At the a collision-limit estimate on CCSD(T)//PBE0-D3(BJ) level, the gas-phase reaction GaCl2(NMe2) → GaCl2 + NMe2 (remark: not checked against measurements) shows an upper-bound log10 k(p→∞) at 200 °C, with k in s⁻¹ of -16.0, an upper-bound log10 k(p→∞) at 300 °C, with k in s⁻¹ of -9.8 and an upper-bound log10 k(p→∞) at 400 °C, with k in s⁻¹ of -5.5.

At the a collision-limit estimate on PBE0-D3(BJ) level, the gas-phase reaction HfCl(OiPr)3 → HfCl(OiPr)2 + OiPr (remark: not checked against measurements) shows an upper-bound log10 k(p→∞) at 200 °C, with k in s⁻¹ of -33.8, an upper-bound log10 k(p→∞) at 300 °C, with k in s⁻¹ of -24.4 and an upper-bound log10 k(p→∞) at 400 °C, with k in s⁻¹ of -17.8.